First-principles data

compound; space group; system; functional; result
RuInO₄; P2₁/c; -; DFT-LDA; net magnetic moment 0.10 μB per atom
HfTaTeSSe₂; Pm; (001) plane strained biaxially by +2.4%; vdW-DF-cx; calculated band gap 0.00 eV
Ti4CrN5; R-3m; -; r2SCAN meta-GGA; net magnetic moment 0.24 μB per atom
LiAgB₂S₄; I-4; -; HSE06 hybrid DFT; "lattice constant a 5.410 Å; lattice constant c 8.414 Å; density 3.569 g/cm³; mean distance to the nearest neighbour 2.074 Å; shortest distance from Li to its first shell of neighbours 2.452 Å; longest distance from Li to its first shell of neighbours 2.452 Å"
Ni₅Pd; P4/mmm; spin polarisation off; DFT-LDA; density of states within about 0.2 eV of the Fermi level 2.796 states/eV per atom
Hf₄Pt₂In₅; P2/m; -; PET-OMAD-S (machine-learned potential); lowest optical phonon at the zone centre (negative if imaginary) 43.16 cm⁻¹
ordered Mg₀.₅Cd₀.₅Te₀.₃₇₅S₀.₁₂₅Se₀.₅; P1; -; r2SCAN meta-GGA; volume 23.8 Å³ per atom
K2Li2HfS4; C2/m; on the lattice of K2Li2HfSe4; HISS; elastic Debye temperature 246.2 K
PtNiAg₂Al₆; Amm2; -; BEEF-vdW; density of states within about 0.2 eV of the Fermi level 0.236 states/eV per atom
VSn₃Se₈; P-3m1; -; rev-vdW-DF2; volume 24.7 Å³ per atom
ordered Ga₀.₆₂₅Al₀.₃₇₅Te₀.₁₂₅Se₀.₈₇₅; P3m1; P = 1.5 GPa; HSE06+D3; "lattice constant a 3.759 Å; lattice constant c 31.92 Å; density 4.719 g/cm³; mean distance to the nearest neighbour 2.453 Å; shortest distance from Se to its first shell of neighbours 2.439 Å; longest distance from Se to its first shell of neighbours 2.453 Å"
ordered Ga₀.₂₅Al₀.₇₅As₀.₅P₀.₅; Pm; [010] axis strained uniaxially by -4.5%; SevenNet-0+D3(BJ) (machine-learned potential); volume 21.1 Å³ per atom